Calculated properties

Formula; Symmetry; System; Method; Remark; Gallium-69 contact hyperfine constant [MHz]; b(⁶⁹Ga) (axial hf term, A∥ = a + 2b) [MHz]
wurtzite GaN; P63mc; Na on Ga's site, charge +1, spin 3/2, about C3v symmetry, nucleus: Ga with 4 N at 1.92 to 1.96 Å, 1.96 Å from the atom with the most spin, mean of 3 alike; DD-PBE0 on HSE06 geometries; the isotropic part lacks core polarization; -29.8; 0.91
gallium arsenide (GaAs); -; Ga vacancy, charge -1, spin 1, about C3v symmetry, nucleus: Ga with 4 As at 2.43 to 2.48 Å, 4.58 Å from the atom with the most spin, mean of 3 alike; HSE06; "probably depends on the cell's size; the isotropic part lacks core polarization"; 4.77; 1.30
IGZO (InGaZnO4); P2/m; Ga vacancy, Ga and Zn ordered in rows, charge 0, spin 1/2, about C1 symmetry, nucleus: Ga with 4 O at 1.78 to 1.89 Å, 4.01 Å from the atom with the most spin; DD-PBE0 on HSE06 geometries; "the state is in doubt; the isotropic part lacks core polarization"; -5.19; 0.45
beta-gallium oxide; -; Ni substituting for Ga, charge -1, spin 1, on the Ga site with 6 O at a mean 2.00 Å, about Cs symmetry, nucleus: Ga with 4 O at 1.80 to 1.88 Å, 3.35 Å from the atom with the most spin, mean of 2 alike; DD-PBE0 on HSE06 geometries; the isotropic part lacks core polarization; 6.80; 0.60
zinc-blende GaP; F-43m; vacancy of Ga, charge -2, spin 1/2, about C3v symmetry, nucleus: Ga with 4 P at 2.36 to 2.37 Å, 4.5 Å from the atom with the most spin, mean of 3 alike; r2SCAN on HSE06 geometries; "the isotropic part lacks core polarization; in a test radical the isotropic part was over 25% off the all-electron value"; -10.1; -0.40
rutile SnO2; P42/mnm; Ga on Sn's site, charge +1, spin 1, about C2v symmetry, nucleus: Ga with 6 O at 1.90 to 2.21 Å, part of the defect, 2.21 Å from the atom with the most spin; r2SCAN on HSE06 geometries; "the isotropic part lacks core polarization; in a test radical the isotropic part was over 25% off the all-electron value"; -28.6; 0.56